Computed values

TaCoIr₂ (space group I-4m2, No. 119); MS-B86bl; volume 13.8 Å³/atom
SnGe (space group F-43m, No. 216); PET-MAD-S 1.6 (machine-learned potential); volume 29.1 Å³/atom
WTa₃ (space group Cmmm, No. 65); GGA-PBEsol (remark: without LO-TO splitting); highest zone-center phonon frequency 179 cm-1
GaSbO₃ (space group R3m, No. 160), P = 1.5 GPa; r²SCAN; static dielectric constant 14.4
LaPt₂ZnSi₂ (space group P-3m1, No. 164); HISS; density of states within about 0.2 eV of the Fermi level 0.344 states/eV per atom
Cs₂MgGeTe₄ (space group I-42m, No. 121); r²SCAN (remark: without LO-TO splitting); highest zone-center phonon frequency 262 cm-1
HfMnAu₄ (space group C2/m, No. 12), shear strain of +3% between the [010] and [100] directions; r²SCAN+rVV10; net magnetic moment 0.73 μB/atom
Zn₃Al (space group I4/mmm, No. 139); HISS; volume 15.4 Å³/atom
YAl₂Ge₂ (space group P-3m1, No. 164); GGA-PBEsol; density of states within about 0.2 eV of the Fermi level 0.311 states/eV per atom; Drude plasma energy (mean over directions) 4.743 eV; Drude plasma energy (in the basal plane) 5.651 eV; resistivity times mean free path, ρλ (mean over directions) 17.77 10⁻¹⁶ Ω m²; resistivity times mean free path, ρλ (in the basal plane) 12.77 10⁻¹⁶ Ω m²
Mn₅Fe (space group P-62m, No. 189), shear strain of +3.38% between the [11-20] and [1-100] directions; HISS; density of states within about 0.2 eV of the Fermi level 0.763 states/eV per atom; energy relative to the unstrained cell -110.9 meV/atom; shear stress -15.58 GPa
Ca₂ZnCd₃Ga₂Al₂ (space group C2, No. 5), shear strain of +2.25% between the [001] and [010] directions; WC; density of states within about 0.2 eV of the Fermi level 0.319 states/eV per atom; energy relative to the unstrained cell 1.079 meV/atom; shear stress 0.752 GPa
L21 HfCo₂Ga, uniaxial strain ∥ [111]: -3%; HSE; computed band gap 0.00 eV